When gaseous TiF2(NH2)⁻ (singlet, anion of: amidodifluorotitanium) is calculated with ωB97X-D3(BJ) (remark: a ground state's spin is unsure), the distance between the central Ti atom and a coordinating F atom is 1.864 Å, the Ti-N internuclear distance is 1.986 Å, the F–Ti–F interatomic angle is 121 deg and the F-Ti-N bond angle is 119 deg. We ran ωB97X-D3(BJ) on an intermediate of the gas-phase ligand exchange MoF6 + TiCl4 → MoClF5 + TiCl3F (singlet, with both the old and the new bonds) and found that its d(Ti–F) for the bond formed by the reaction is 2.02 Å and its MBO(Ti–F) for the bond formed during the reaction is 0.33. When the MoF₆ + TiCl₄ → MoClF₅ + TiCl₃F ligand-exchange transition state in the gas phase (elementary reaction 2 of 2 in the spin-singlet route) is calculated with ωB97X-D3(BJ), the d(Ti–F) for the bond formed by the reaction is 1.97 Å and the MBO(Ti–F) for the bond formed during the reaction is 0.40. When the gas-phase abstraction pathway from TiF₄ + CH₃ to TiF₃ + CH₃F is calculated with ωB97X-D3(BJ), the Ti–F interatomic distance for the bond that reacts in the first reactant is 1.74 Å, the Mayer bond order of the first reactant's reacting titanium–fluorine bond is 0.98 and the Ti Hirshfeld charge (first reactant) is 0.84 e. When gaseous TiF(OH)3⁻ (doublet, anion of: fluorotrihydroxotitanium) is calculated with ωB97X-D3(BJ), the Ti-F internuclear distance is 1.878 Å, the shortest centre–ligand Ti–O bond distance is 1.918 Å, the maximum centre-to-ligand Ti–O distance is 1.931 Å, the minimum F-Ti-O angle is 108 deg, the widest F–Ti–O angle is 117 deg and the minimum O-Ti-O angle is 105 deg. We ran ωB97X-D3(BJ) on gaseous TiF2(OH)⁺ (singlet, cation of: difluoro(hydroxo)titanium) and found that its distance between the central Ti atom and a coordinating F atom is 1.705 Å, its Ti-O internuclear distance is 1.697 Å, its F–Ti–F interatomic angle is 115 deg and its F-Ti-O bond angle is 114 deg. When gaseous TiF4(AsH3) is calculated with PBE0-D3(BJ), the interatomic distance between the central titanium atom and the fluorine atom of the ligand is 1.753 Å, the interatomic distance between the central titanium atom and the arsenic atom of the ligand is 3.098 Å, the intrinsic atomic orbital charge on the central Ti is 1.74 e and the QTAIM atomic charge q(Ti) at the central atom is 2.47 e.